Relaxed structures from a DFT study of Ru substituting for Ni at the coincidence interface of NiAl(110) with O-terminated α-quartz SiO2(0001)

They can include metastable forms and reference structures, such as a clean host or a free molecule. Learned potentials proposed many of the starting structures, and made any amorphous part.

A slab (Al92Ni91O96RuSi40, net moment 1.9 μB), relaxed in r2SCAN with the first 54 atoms held:
320
Lattice="8.5906 0 0 0 20.2483 0 0 0 36.5" pbc="T T F"
Si 1.721 12.199 15.049
O 2.204 10.683 15.067
Si 1.805 7.101 15.336
Si 5.924 9.851 15.316
Si 1.688 17.089 15.341
Si 6.051 14.707 15.378
Si 6.151 19.43 15.353
Si 1.35 2.234 15.541
Si 5.831 4.633 15.468
O 5.475 0.411 16.125
O 1.165 8.38 16.137
O 6.087 8.532 16.229
O 5.422 11.062 16.289
O 6.557 13.489 16.318
O 2.344 15.921 16.283
O 1.01 3.581 16.354
O 2.326 6.003 16.386
O 5.229 15.69 16.383
O 0.728 17.831 16.438
O 6.41 18.176 16.367
O 6.87 3.853 16.504
Al 2.36 9.73 16.47
O 1.416 0.973 16.603
O 4.889 5.296 16.65
O 1.46 12.817 16.575
Al 8.49 4.444 17.481
Al 3.287 5 17.531
Al 5.874 12.322 17.498
Al 5.809 16.915 17.548
Al 3.006 16.685 17.829
Al 0.069 16.781 17.811
Al 0.117 0.612 17.944
Al 2.833 0.674 17.907
Al 5.644 0.659 17.853
Al 0.334 8.46 17.875
Al 0.188 12.48 17.932
Al 2.891 12.56 17.924
Ni 1.487 14.754 17.912
Al 5.774 8.43 17.958
Ni 4.417 14.513 18.017
Ni 7.367 14.653 18.017
Al 5.869 4.613 18.116
Ni 4.17 10.477 18.078
Ni 1.561 18.764 18.133
Ni 7.201 18.951 18.122
Ni 7.101 2.482 18.219
Ni 1.925 3.15 18.195
Ni 1.363 6.28 18.234
Ni 4.206 18.799 18.171
Ni 4.3 2.659 18.31
Ni 7.466 6.517 18.319
Ni 7.521 10.481 18.267
Ni 2.962 8.428 18.371
Ni 1.549 10.507 18.466
O 3.621 18.617 6.503
O 4.513 12.818 6.594
O 8.094 16.005 6.606
O 0.29 10.149 6.721
O 0.008 0.393 6.843
O 4.613 2.854 6.846
O 8.557 5.291 6.85
O 4.348 7.27 6.87
O 5.251 11.877 7.677
O 0.922 4.362 7.766
O 5.013 16.923 7.789
O 0.911 19.724 7.815
O 5.272 1.83 7.907
O 0.965 9.304 7.918
Si 7.527 16.323 8.05
Si 3.85 18.122 8.016
O 5.217 6.63 8.069
Si 4.049 12.87 8.143
Si 8.335 10.338 8.232
O 6.293 17.476 8.169
Si 8.287 0.368 8.429
Si 4.066 2.82 8.366
Si 8.296 5.2 8.44
Si 3.971 7.627 8.402
O 2.628 12.287 8.579
O 6.916 9.771 8.678
O 6.962 14.954 8.743
O 2.58 17.402 8.698
O 2.621 2.279 8.757
O 7.056 4.423 9.072
O 2.668 7.04 9.105
O 4.365 9.04 9.066
O 0.115 11.644 9.105
O 4.423 14.1 9.107
O 8.553 17.044 9.09
O 4.403 19.228 9.07
O 7.016 19.919 9.058
O 0.129 1.599 9.385
O 4.447 3.979 9.425
O 0.092 6.423 9.422
Si 5.734 9.573 9.749
Si 1.528 12.128 9.747
Si 5.807 14.618 9.795
Si 1.383 17.335 9.763
Si 5.695 19.638 9.929
Si 1.565 2.074 9.953
Si 5.845 4.386 10.131
Si 1.427 6.998 10.13
O 5.403 10.953 10.513
O 1.347 13.518 10.525
O 1.288 18.725 10.61
O 5.352 0.792 10.682
O 1.101 8.476 10.689
O 5.47 15.914 10.69
O 1.327 3.46 10.762
O 5.668 5.838 10.816
O 6.234 8.461 10.814
O 2.006 10.986 10.79
O 6.306 13.433 10.78
O 1.713 16.149 10.815
O 2.147 0.959 10.963
O 5.999 18.516 11.058
O 6.157 3.275 11.268
O 1.823 5.998 11.356
Si 1.654 9.666 11.635
Si 5.829 12.111 11.556
Si 1.589 14.736 11.551
Si 6.063 7.13 11.69
Si 5.788 17.074 11.747
Si 1.778 19.813 11.689
Si 5.725 1.824 11.849
Si 1.515 4.523 11.953
O 3.014 9.156 12.33
O 2.978 14.537 12.372
O 7.461 6.893 12.469
O 7.064 11.632 12.46
O 4.531 12.421 12.476
O 0.285 14.746 12.535
O 3.07 19.315 12.512
O 7.15 16.767 12.577
O 4.382 2.006 12.743
O 0.517 10.003 12.728
O 4.487 17.105 12.73
O 0.581 20.116 12.73
O 6.929 1.28 12.766
O 0.125 4.592 12.815
O 4.872 7.339 12.763
O 2.749 4.112 12.925
Si 3.886 13.626 13.338
Si 3.948 8.473 13.431
Si 8.174 15.881 13.443
Si 8.122 11.024 13.493
Si 3.876 18.368 13.533
Si 8.121 0.66 13.641
Si 8.047 5.869 13.561
Si 3.683 3.058 13.72
O 0.822 16.733 14.042
O 4.851 9.607 14.132
O 5.102 14.36 14.114
O 5.176 19.107 14.118
O 0.359 12.251 14.18
O 0.23 1.899 14.435
O 0.664 6.548 14.374
O 4.873 3.827 14.5
O 2.901 13.115 14.5
O 6.825 5.526 14.576
O 3.068 7.731 14.569
O 7.354 10.218 14.66
O 7.587 19.859 14.744
O 2.796 2.309 14.84
O 7.402 15.331 14.755
O 2.925 17.975 14.787
Ni 7.177 16.69 19.722
Ni 4.48 12.613 19.768
Ni 7.212 12.613 19.823
Ni 1.525 16.65 19.849
Ni 4.453 16.68 19.78
Ni 7.222 0.534 19.926
Al 0.119 14.621 19.903
Al 2.966 14.637 19.873
Al 5.85 14.645 19.901
Ni 1.518 0.437 19.987
Ni 4.359 0.493 19.992
Al 0.158 2.541 19.96
Ni 7.338 4.53 20.026
Ni 4.301 4.555 20.019
Al 5.813 6.528 20.04
Al 2.989 6.612 20.007
Ni 7.273 8.549 19.993
Al 5.836 10.588 19.978
Ni 1.552 12.594 20.018
Al 0.063 18.698 19.987
Al 5.801 18.742 19.992
Al 5.795 2.546 20.13
Ni 1.556 4.578 20.139
Ni 4.519 8.579 20.126
Al 2.919 18.689 20.06
Al 2.914 2.48 20.178
Al 0.156 6.57 20.218
Ni 1.478 8.593 20.244
Al 0.077 10.596 20.236
Al 3.06 10.557 20.166
Ni 1.543 14.639 21.888
Ni 7.241 14.645 21.922
Ni 4.418 14.659 21.898
Al 0.064 16.656 21.903
Al 2.978 16.657 21.907
Al 5.836 16.675 21.916
Al 0.08 0.474 22.002
Al 5.824 0.477 22.02
Ni 7.285 2.499 22.024
Al 0.077 12.64 22.009
Al 3.019 12.635 21.99
Al 5.82 12.637 21.951
Ni 1.485 18.679 22.018
Ni 4.407 18.682 21.999
Ni 7.246 18.697 22.012
Al 2.945 0.46 22.052
Ni 1.482 2.496 22.087
Ni 4.39 2.501 22.093
Al 0.103 4.528 22.119
Al 2.963 4.532 22.122
Al 5.832 4.521 22.076
Ni 4.409 6.54 22.052
Ni 7.231 6.525 22.095
Ni 1.587 6.559 22.138
Al 2.998 8.57 22.128
Al 5.865 8.561 22.101
Ni 1.57 10.608 22.131
Ni 4.456 10.598 22.104
Ni 7.202 10.622 22.103
Al 0.075 8.572 22.153
Al 0.102 14.644 23.948
Al 2.968 14.647 23.942
Ni 1.535 16.666 23.909
Ni 7.259 0.474 24.044
Ni 1.56 12.611 24.016
Ni 7.217 12.629 24.036
Al 5.819 14.658 23.961
Ni 4.409 16.687 23.982
Ni 7.231 16.678 24.021
Al 0.089 18.695 24.029
Al 2.954 18.7 24.006
Al 5.827 18.695 24.034
Ni 1.501 0.49 24.057
Ni 4.41 0.479 24.05
Al 0.087 2.515 24.105
Al 2.95 2.502 24.09
Al 5.844 2.494 24.096
Ni 4.412 4.504 24.132
Al 2.998 6.548 24.143
Al 5.821 6.54 24.139
Al 0.099 6.55 24.129
Ni 4.421 8.57 24.12
Ni 7.26 8.573 24.146
Al 0.093 10.603 24.09
Al 2.986 10.599 24.099
Al 5.835 10.607 24.12
Ni 4.417 12.624 24.086
Ni 1.532 4.548 24.152
Ni 7.254 4.525 24.173
Ni 1.537 8.578 24.157
Ni 7.282 14.666 25.948
Al 0.175 16.653 25.936
Al 2.954 0.474 26.039
Al 0.092 12.625 25.984
Ni 1.546 14.614 25.974
Ni 4.345 14.673 25.951
Al 2.913 16.666 25.956
Ni 1.544 18.703 26.042
Ni 4.353 18.68 26.009
Al 5.822 0.423 26.079
Al 0.11 0.481 26.072
Ni 1.538 2.513 26.105
Ni 4.394 2.486 26.105
Ni 7.259 2.517 26.12
Ni 1.57 6.566 26.123
Ni 7.242 6.56 26.139
Al 2.99 8.588 26.129
Al 5.816 8.586 26.135
Ni 1.525 10.594 26.096
Ni 4.406 10.611 26.083
Ni 7.263 10.608 26.1
Al 2.991 12.611 26.1
Al 5.782 16.654 26.111
Ni 7.289 18.652 26.054
Al 2.976 4.525 26.15
Al 5.814 4.531 26.177
Al 0.11 4.556 26.19
Ni 4.396 6.556 26.203
Al 0.103 8.55 26.179
Al 5.778 12.701 26.196
Ni 1.474 12.63 27.919
Ni 7.348 12.607 27.934
Ni 5.87 14.734 27.949
Ni 4.161 16.54 27.944
Ni 7.46 16.668 27.87
Ni 1.609 0.46 27.998
Ni 4.332 0.475 28.015
Ni 1.498 16.652 28.032
Ni 5.747 18.497 28.032
Ru 7.242 0.453 28.09
Ni 1.567 4.484 28.07
Ni 7.238 4.527 28.149
Ni 0.129 6.482 28.107
Ni 1.577 8.64 28.084
Ni 4.379 8.673 28.068
Ni 7.241 8.658 28.083
Al 5.84 10.652 28.149
Al 2.984 14.529 28.086
Al 0.066 14.586 28.051
Al 0.144 18.735 28.123
Al 0.124 2.485 28.249
Al 2.968 2.5 28.233
Al 5.804 2.484 28.177
Ni 4.377 4.574 28.175
Al 5.894 6.669 28.22
Al 0.113 10.652 28.215
Al 2.956 10.684 28.159
Al 3.049 18.658 28.165
Al 2.877 6.588 28.271
Al 5.836 16.642 29.567
Al 0.103 8.009 29.788
Al 5.712 19.992 29.8
Al 5.831 4.599 30.015
Al 0.003 16.653 29.962

A slab (Al92Ni91O96RuSi40, net moment 1.9 μB), relaxed in r2SCAN with the first 54 atoms held:
320
Lattice="8.5906 0 0 0 20.2483 0 0 0 36.5" pbc="T T F"
Si 1.721 12.199 15.049
O 2.204 10.683 15.067
Si 1.805 7.101 15.336
Si 5.924 9.851 15.316
Si 1.688 17.089 15.341
Si 6.051 14.707 15.378
Si 6.151 19.43 15.353
Si 1.35 2.234 15.541
Si 5.831 4.633 15.468
O 5.475 0.411 16.125
O 1.165 8.38 16.137
O 6.087 8.532 16.229
O 5.422 11.062 16.289
O 6.557 13.489 16.318
O 2.344 15.921 16.283
O 1.01 3.581 16.354
O 2.326 6.003 16.386
O 5.229 15.69 16.383
O 0.728 17.831 16.438
O 6.41 18.176 16.367
O 6.87 3.853 16.504
Al 2.36 9.73 16.47
O 1.416 0.973 16.603
O 4.889 5.296 16.65
O 1.46 12.817 16.575
Al 8.49 4.444 17.481
Al 3.287 5 17.531
Al 5.874 12.322 17.498
Al 5.809 16.915 17.548
Al 3.006 16.685 17.829
Al 0.069 16.781 17.811
Al 0.117 0.612 17.944
Al 2.833 0.674 17.907
Al 5.644 0.659 17.853
Al 0.334 8.46 17.875
Al 0.188 12.48 17.932
Al 2.891 12.56 17.924
Ni 1.487 14.754 17.912
Al 5.774 8.43 17.958
Ni 4.417 14.513 18.017
Ni 7.367 14.653 18.017
Al 5.869 4.613 18.116
Ni 4.17 10.477 18.078
Ni 1.561 18.764 18.133
Ni 7.201 18.951 18.122
Ni 7.101 2.482 18.219
Ni 1.925 3.15 18.195
Ni 1.363 6.28 18.234
Ni 4.206 18.799 18.171
Ni 4.3 2.659 18.31
Ni 7.466 6.517 18.319
Ni 7.521 10.481 18.267
Ni 2.962 8.428 18.371
Ni 1.549 10.507 18.466
O 3.619 18.618 6.503
O 4.514 12.818 6.594
O 8.094 16.005 6.605
O 0.291 10.148 6.721
O 0.008 0.394 6.843
O 4.613 2.853 6.846
O 8.557 5.291 6.85
O 4.348 7.269 6.87
O 5.251 11.876 7.678
O 0.923 4.362 7.766
O 5.014 16.924 7.786
O 0.911 19.724 7.816
O 5.273 1.829 7.907
O 0.966 9.303 7.919
Si 7.527 16.323 8.05
Si 3.85 18.122 8.016
O 5.217 6.63 8.069
Si 4.05 12.87 8.143
Si 8.335 10.337 8.232
O 6.293 17.476 8.168
Si 8.287 0.369 8.429
Si 4.067 2.819 8.366
Si 8.297 5.2 8.441
Si 3.971 7.627 8.402
O 2.628 12.287 8.579
O 6.916 9.771 8.677
O 6.962 14.955 8.743
O 2.581 17.401 8.699
O 2.621 2.279 8.757
O 7.056 4.423 9.072
O 2.669 7.04 9.105
O 4.365 9.041 9.065
O 0.115 11.644 9.105
O 4.423 14.1 9.107
O 8.554 17.044 9.09
O 4.404 19.228 9.07
O 7.016 19.919 9.058
O 0.129 1.6 9.385
O 4.447 3.979 9.424
O 0.093 6.423 9.422
Si 5.734 9.573 9.749
Si 1.529 12.128 9.747
Si 5.807 14.618 9.796
Si 1.383 17.335 9.763
Si 5.695 19.638 9.929
Si 1.565 2.074 9.953
Si 5.846 4.386 10.13
Si 1.427 6.998 10.13
O 5.403 10.953 10.513
O 1.347 13.518 10.525
O 1.288 18.725 10.61
O 5.352 0.792 10.682
O 1.102 8.476 10.689
O 5.47 15.914 10.69
O 1.327 3.461 10.762
O 5.669 5.838 10.816
O 6.234 8.461 10.813
O 2.007 10.986 10.79
O 6.306 13.432 10.78
O 1.713 16.149 10.816
O 2.147 0.959 10.963
O 5.999 18.516 11.058
O 6.157 3.275 11.268
O 1.823 5.999 11.357
Si 1.655 9.666 11.635
Si 5.829 12.111 11.555
Si 1.589 14.736 11.551
Si 6.063 7.13 11.69
Si 5.788 17.074 11.747
Si 1.778 19.813 11.689
Si 5.725 1.824 11.849
Si 1.515 4.524 11.953
O 3.014 9.156 12.33
O 2.978 14.537 12.372
O 7.461 6.893 12.469
O 7.064 11.631 12.46
O 4.531 12.421 12.476
O 0.285 14.746 12.535
O 3.07 19.315 12.512
O 7.15 16.767 12.577
O 4.382 2.006 12.743
O 0.517 10.003 12.728
O 4.487 17.105 12.73
O 0.581 20.116 12.73
O 6.929 1.28 12.766
O 0.125 4.592 12.815
O 4.872 7.339 12.763
O 2.749 4.112 12.925
Si 3.886 13.626 13.338
Si 3.948 8.472 13.431
Si 8.174 15.881 13.443
Si 8.122 11.024 13.493
Si 3.876 18.369 13.533
Si 8.121 0.66 13.641
Si 8.047 5.869 13.561
Si 3.683 3.058 13.72
O 0.822 16.733 14.042
O 4.851 9.607 14.132
O 5.102 14.36 14.114
O 5.176 19.108 14.118
O 0.359 12.251 14.18
O 0.23 1.899 14.435
O 0.664 6.548 14.374
O 4.873 3.827 14.5
O 2.901 13.115 14.5
O 6.825 5.527 14.576
O 3.068 7.731 14.569
O 7.354 10.218 14.66
O 7.587 19.859 14.744
O 2.796 2.309 14.84
O 7.402 15.331 14.755
O 2.925 17.975 14.787
Ni 7.176 16.692 19.72
Ni 4.483 12.612 19.763
Ni 7.214 12.614 19.827
Ni 1.526 16.651 19.848
Ni 4.453 16.679 19.78
Ni 7.221 0.533 19.926
Al 0.119 14.623 19.904
Al 2.966 14.636 19.873
Al 5.851 14.646 19.901
Ni 1.516 0.437 19.988
Ni 4.359 0.494 19.993
Al 0.157 2.541 19.963
Ni 7.336 4.529 20.028
Ni 4.3 4.556 20.019
Al 5.811 6.529 20.04
Al 2.99 6.612 20.007
Ni 7.273 8.547 19.995
Al 5.837 10.589 19.979
Ni 1.552 12.594 20.018
Al 0.063 18.699 19.988
Al 5.8 18.743 19.993
Al 5.795 2.546 20.131
Ni 1.558 4.577 20.14
Ni 4.52 8.582 20.123
Al 2.919 18.689 20.059
Al 2.913 2.481 20.177
Al 0.157 6.569 20.217
Ni 1.478 8.593 20.244
Al 0.077 10.596 20.236
Al 3.061 10.559 20.166
Ni 1.547 14.639 21.887
Ni 7.239 14.646 21.924
Ni 4.418 14.659 21.895
Al 0.066 16.657 21.899
Al 2.981 16.657 21.909
Al 5.832 16.676 21.915
Al 0.079 0.476 22.007
Al 2.942 0.461 22.049
Al 5.823 0.478 22.02
Ni 7.282 2.5 22.03
Al 0.079 12.641 22.011
Al 3.02 12.636 21.989
Al 5.821 12.638 21.952
Ni 1.489 18.68 22.019
Ni 4.403 18.684 22.001
Ni 7.244 18.699 22.012
Ni 1.486 2.498 22.09
Ni 4.386 2.501 22.091
Al 0.104 4.529 22.116
Al 2.966 4.532 22.127
Al 5.827 4.522 22.078
Ni 4.407 6.541 22.05
Ni 7.231 6.525 22.095
Ni 1.589 6.559 22.137
Al 3 8.57 22.127
Al 5.864 8.562 22.101
Ni 1.573 10.61 22.131
Ni 4.457 10.599 22.104
Ni 7.203 10.625 22.105
Al 0.077 8.573 22.152
Al 0.105 14.642 23.947
Al 2.971 14.65 23.943
Ni 1.534 16.665 23.905
Ni 4.396 0.478 24.046
Ni 7.246 0.476 24.048
Ni 1.565 12.613 24.019
Ni 7.219 12.632 24.041
Al 5.82 14.659 23.96
Ni 4.407 16.697 23.995
Ni 7.234 16.671 24.001
Al 0.09 18.698 24.021
Al 2.95 18.701 24.016
Al 5.817 18.697 24.032
Ni 1.516 0.493 24.063
Al 0.086 2.515 24.101
Al 2.95 2.505 24.1
Al 5.839 2.494 24.097
Al 2.999 6.545 24.144
Al 5.819 6.541 24.137
Al 0.1 6.555 24.126
Ni 4.421 8.568 24.124
Ni 7.26 8.577 24.142
Al 0.096 10.605 24.091
Al 2.989 10.6 24.099
Al 5.836 10.609 24.119
Ni 4.419 12.624 24.082
Ni 1.524 4.55 24.153
Ni 4.415 4.494 24.151
Ni 7.257 4.536 24.162
Ni 1.539 8.579 24.157
Ni 4.352 14.678 25.947
Al 0.176 16.651 25.923
Al 0.099 12.625 25.989
Ni 1.55 14.616 25.971
Ni 7.29 14.661 25.951
Al 2.912 16.67 25.968
Ni 7.279 18.646 26.021
Ni 1.522 18.706 26.05
Ni 4.34 18.679 26.032
Al 5.839 0.423 26.078
Al 0.098 0.478 26.052
Al 2.945 0.481 26.071
Ni 1.525 2.516 26.107
Ni 4.396 2.502 26.116
Ni 7.259 2.506 26.113
Ni 1.567 6.568 26.124
Ni 7.244 6.56 26.135
Al 2.989 8.59 26.132
Al 5.822 8.589 26.135
Ni 1.53 10.598 26.094
Ni 4.409 10.609 26.082
Ni 7.263 10.615 26.097
Al 3.001 12.616 26.103
Al 5.79 16.655 26.1
Al 2.972 4.526 26.151
Al 5.821 4.535 26.184
Al 0.104 4.558 26.194
Ni 4.397 6.566 26.198
Al 0.103 8.556 26.174
Al 5.779 12.703 26.197
Ni 1.492 12.633 27.918
Ni 7.347 12.61 27.936
Ni 5.856 14.731 27.95
Ni 4.192 16.59 27.95
Ni 7.467 16.612 27.851
Ni 1.498 0.459 28.007
Ni 7.308 0.493 28.017
Ni 1.49 16.661 28.025
Ni 5.833 18.491 28.019
Ru 4.409 0.438 28.087
Ni 1.581 4.486 28.07
Ni 0.118 6.474 28.101
Ni 1.565 8.641 28.083
Ni 4.385 8.67 28.067
Ni 7.252 8.661 28.084
Al 5.845 10.651 28.149
Al 0.088 14.571 28.07
Al 2.997 14.567 28.073
Al 0.038 18.742 28.097
Al 0.114 2.493 28.222
Al 5.83 2.482 28.182
Ni 7.235 4.495 28.168
Ni 4.366 4.616 28.17
Al 5.906 6.669 28.218
Al 0.117 10.66 28.211
Al 2.959 10.677 28.158
Al 2.966 18.65 28.199
Al 2.963 2.494 28.268
Al 2.87 6.598 28.273
Al 5.884 16.649 29.582
Al 0.101 7.993 29.791
Al 5.958 19.961 29.797
Al 5.818 4.598 30.016
Al 0.011 16.663 29.952

A slab (Al92Ni91O96RuSi40, net moment 2 μB), relaxed in r2SCAN with the first 54 atoms held:
320
Lattice="8.5906 0 0 0 20.2483 0 0 0 36.5" pbc="T T F"
Si 1.721 12.199 15.049
O 2.204 10.683 15.067
Si 1.805 7.101 15.336
Si 5.924 9.851 15.316
Si 1.688 17.089 15.341
Si 6.051 14.707 15.378
Si 6.151 19.43 15.353
Si 1.35 2.234 15.541
Si 5.831 4.633 15.468
O 5.475 0.411 16.125
O 1.165 8.38 16.137
O 6.087 8.532 16.229
O 5.422 11.062 16.289
O 6.557 13.489 16.318
O 2.344 15.921 16.283
O 1.01 3.581 16.354
O 2.326 6.003 16.386
O 5.229 15.69 16.383
O 0.728 17.831 16.438
O 6.41 18.176 16.367
O 6.87 3.853 16.504
Al 2.36 9.73 16.47
O 1.416 0.973 16.603
O 4.889 5.296 16.65
O 1.46 12.817 16.575
Al 8.49 4.444 17.481
Al 3.287 5 17.531
Al 5.874 12.322 17.498
Al 5.809 16.915 17.548
Al 3.006 16.685 17.829
Al 0.069 16.781 17.811
Al 0.117 0.612 17.944
Al 2.833 0.674 17.907
Al 5.644 0.659 17.853
Al 0.334 8.46 17.875
Al 0.188 12.48 17.932
Al 2.891 12.56 17.924
Ni 1.487 14.754 17.912
Al 5.774 8.43 17.958
Ni 4.417 14.513 18.017
Ni 7.367 14.653 18.017
Al 5.869 4.613 18.116
Ni 4.17 10.477 18.078
Ni 1.561 18.764 18.133
Ni 7.201 18.951 18.122
Ni 7.101 2.482 18.219
Ni 1.925 3.15 18.195
Ni 1.363 6.28 18.234
Ni 4.206 18.799 18.171
Ni 4.3 2.659 18.31
Ni 7.466 6.517 18.319
Ni 7.521 10.481 18.267
Ni 2.962 8.428 18.371
Ni 1.549 10.507 18.466
O 3.62 18.617 6.503
O 4.513 12.819 6.593
O 8.094 16.005 6.606
O 0.29 10.149 6.721
O 0.008 0.393 6.843
O 4.613 2.854 6.846
O 8.557 5.291 6.85
O 4.348 7.27 6.87
O 5.25 11.877 7.677
O 0.922 4.362 7.766
O 5.013 16.923 7.788
O 0.911 19.724 7.815
O 5.272 1.83 7.907
O 0.964 9.303 7.919
Si 3.849 18.122 8.016
O 5.217 6.63 8.069
Si 4.049 12.87 8.143
Si 7.527 16.323 8.05
Si 8.335 10.337 8.232
O 6.292 17.475 8.17
Si 8.287 0.368 8.429
Si 4.066 2.82 8.366
Si 8.296 5.2 8.44
Si 3.971 7.627 8.402
O 2.628 12.288 8.579
O 6.915 9.771 8.677
O 6.961 14.954 8.742
O 2.58 17.402 8.698
O 2.62 2.279 8.757
O 7.056 4.423 9.072
O 2.668 7.04 9.105
O 4.365 9.04 9.066
O 0.114 11.643 9.105
O 4.423 14.1 9.107
O 8.553 17.044 9.09
O 4.403 19.228 9.07
O 7.016 19.919 9.058
O 0.128 1.6 9.385
O 4.447 3.979 9.425
O 0.092 6.423 9.422
Si 5.734 9.573 9.749
Si 1.528 12.128 9.747
Si 5.807 14.618 9.796
Si 1.383 17.335 9.763
Si 5.694 19.638 9.929
Si 1.565 2.074 9.953
Si 5.845 4.386 10.131
Si 1.427 6.997 10.13
O 5.403 10.953 10.513
O 1.347 13.517 10.525
O 1.288 18.725 10.611
O 5.352 0.792 10.682
O 1.101 8.476 10.689
O 5.47 15.913 10.69
O 1.327 3.46 10.762
O 5.668 5.838 10.816
O 6.234 8.461 10.813
O 2.007 10.986 10.789
O 6.306 13.432 10.78
O 1.713 16.149 10.815
O 2.147 0.958 10.963
O 5.999 18.515 11.058
O 6.157 3.275 11.268
O 1.823 5.998 11.356
Si 1.655 9.666 11.635
Si 5.829 12.111 11.556
Si 1.589 14.736 11.551
Si 6.063 7.13 11.69
Si 5.788 17.074 11.747
Si 1.778 19.813 11.689
Si 5.725 1.824 11.849
Si 1.515 4.523 11.953
O 3.014 9.156 12.33
O 2.978 14.537 12.372
O 7.461 6.892 12.469
O 7.064 11.632 12.46
O 4.531 12.421 12.476
O 0.285 14.746 12.535
O 3.07 19.315 12.512
O 7.15 16.767 12.577
O 4.382 2.006 12.743
O 0.517 10.004 12.728
O 4.487 17.105 12.73
O 0.581 20.116 12.73
O 6.929 1.279 12.766
O 0.125 4.592 12.815
O 4.872 7.339 12.763
O 2.749 4.112 12.925
Si 3.886 13.626 13.338
Si 3.948 8.472 13.431
Si 8.174 15.881 13.443
Si 8.122 11.024 13.493
Si 3.876 18.369 13.533
Si 8.121 0.66 13.641
Si 8.047 5.868 13.561
Si 3.683 3.058 13.72
O 0.822 16.734 14.042
O 4.851 9.607 14.132
O 5.102 14.36 14.113
O 5.176 19.107 14.118
O 0.358 12.251 14.18
O 0.23 1.899 14.435
O 0.664 6.548 14.374
O 4.873 3.827 14.5
O 2.901 13.115 14.5
O 6.825 5.526 14.576
O 3.068 7.731 14.569
O 7.354 10.218 14.66
O 7.587 19.859 14.744
O 2.796 2.309 14.84
O 7.402 15.331 14.755
O 2.925 17.975 14.787
Ni 7.176 16.691 19.719
Ni 4.48 12.614 19.77
Ni 7.213 12.614 19.826
Ni 1.524 16.65 19.847
Ni 4.454 16.679 19.778
Ni 7.222 0.533 19.927
Al 0.119 14.62 19.903
Al 2.964 14.636 19.871
Al 5.852 14.644 19.899
Ni 1.517 0.437 19.987
Ni 4.359 0.491 19.991
Al 0.158 2.541 19.962
Ni 7.336 4.528 20.028
Ni 4.301 4.556 20.021
Al 5.812 6.528 20.04
Al 2.99 6.611 20.006
Ni 7.273 8.546 19.997
Al 5.837 10.588 19.98
Ni 1.553 12.591 20.019
Al 0.062 18.699 19.986
Al 5.801 18.743 19.991
Al 5.795 2.545 20.13
Ni 1.558 4.577 20.141
Ni 4.52 8.579 20.125
Al 2.919 18.689 20.058
Al 2.914 2.48 20.177
Al 0.156 6.569 20.22
Ni 1.476 8.592 20.244
Al 0.076 10.594 20.239
Al 3.06 10.556 20.167
Ni 1.547 14.632 21.886
Ni 7.239 14.642 21.923
Ni 4.417 14.66 21.887
Al 0.067 16.653 21.897
Al 2.977 16.655 21.903
Al 5.835 16.673 21.909
Al 0.078 0.474 22.002
Al 2.945 0.46 22.048
Al 5.824 0.475 22.019
Ni 7.281 2.498 22.03
Al 0.078 12.637 22.011
Al 3.022 12.632 21.993
Al 5.819 12.635 21.956
Ni 1.486 18.678 22.014
Ni 4.405 18.681 21.998
Ni 7.245 18.694 22.009
Ni 1.485 2.497 22.087
Ni 4.389 2.497 22.093
Al 0.104 4.527 22.116
Al 2.966 4.53 22.129
Al 5.827 4.521 22.077
Ni 4.407 6.54 22.053
Ni 7.229 6.524 22.097
Ni 1.592 6.558 22.138
Al 2.998 8.569 22.129
Al 5.865 8.56 22.103
Ni 1.575 10.607 22.135
Ni 4.456 10.596 22.105
Ni 7.2 10.619 22.11
Al 0.078 8.571 22.161
Al 0.104 14.641 23.945
Al 2.973 14.645 23.942
Ni 1.535 16.661 23.904
Ni 1.508 0.492 24.047
Ni 4.406 0.473 24.047
Ni 7.249 0.472 24.046
Ni 1.565 12.61 24.017
Ni 7.217 12.627 24.038
Al 5.816 14.655 23.959
Ni 4.405 16.686 23.972
Ni 7.234 16.667 23.996
Al 0.093 18.695 24.02
Al 2.946 18.698 24.004
Al 5.823 18.692 24.029
Al 0.085 2.511 24.102
Al 2.953 2.503 24.094
Al 5.84 2.492 24.098
Ni 4.415 4.511 24.15
Al 5.819 6.539 24.143
Al 0.103 6.552 24.119
Ni 4.419 8.564 24.125
Al 0.096 10.603 24.092
Al 2.99 10.597 24.108
Al 5.832 10.604 24.128
Ni 4.419 12.613 24.098
Ni 1.526 4.542 24.154
Ni 7.256 4.532 24.159
Al 2.997 6.543 24.154
Ni 1.553 8.579 24.17
Ni 7.247 8.573 24.157
Ni 7.286 14.673 25.948
Al 0.176 16.659 25.924
Al 2.95 0.475 26.046
Al 0.096 12.636 25.982
Ni 1.547 14.624 25.967
Ni 4.351 14.685 25.953
Al 2.913 16.674 25.959
Ni 4.332 18.691 26.003
Ni 7.295 18.656 26.023
Al 5.832 0.405 26.096
Al 0.101 0.477 26.055
Ni 1.533 2.496 26.104
Ni 4.399 2.466 26.107
Ni 7.254 2.489 26.118
Ni 1.546 6.555 26.125
Ni 7.263 6.55 26.124
Ni 1.529 10.608 26.098
Ni 4.406 10.617 26.1
Ni 7.262 10.625 26.099
Al 2.996 12.624 26.108
Al 5.784 16.663 26.087
Ni 1.532 18.714 26.055
Al 0.105 4.533 26.188
Al 2.971 4.508 26.153
Al 5.824 4.515 26.183
Ni 4.401 6.525 26.212
Al 0.103 8.561 26.158
Al 2.993 8.579 26.157
Al 5.813 8.577 26.156
Al 5.78 12.712 26.199
Ni 7.352 12.632 27.933
Ni 1.479 12.653 27.917
Ni 4.184 16.59 27.945
Ni 7.456 16.665 27.852
Ni 1.559 0.454 27.982
Ni 4.355 0.467 28.016
Ni 7.287 0.485 28.018
Ni 5.87 14.76 27.954
Ni 1.492 16.686 28.031
Ni 5.787 18.535 27.959
Ni 1.571 4.463 28.072
Ni 0.114 6.443 28.109
Ni 1.506 8.636 28.095
Ni 7.298 8.662 28.087
Al 0.078 14.606 28.058
Al 2.985 14.578 28.077
Al 0.068 18.767 28.099
Al 5.815 2.444 28.158
Al 0.119 2.457 28.221
Al 2.968 2.475 28.236
Ni 7.245 4.465 28.16
Ni 4.37 4.551 28.171
Al 5.959 6.63 28.239
Ru 4.393 8.656 28.178
Al 0.114 10.679 28.214
Al 2.934 10.701 28.197
Al 5.868 10.68 28.185
Al 3.025 18.681 28.162
Al 2.846 6.569 28.286
Al 5.862 16.73 29.571
Al 5.841 19.977 29.701
Al 0.084 7.932 29.824
Al 5.829 4.514 30.015
Al 8.585 16.687 29.951
